{"formula": "Mo (bcc) grain boundary (Σ3, twist, (110) plane) with Ru solute", "case": "solute on the most highly compressed Mo site, 0.84 nm² of boundary per solute atom", "xc": "r2SCAN", "remark": "this method missed its lab check", "segregation energy from a substitutional site in bulk Mo (negative if bound) [eV]": -0.06}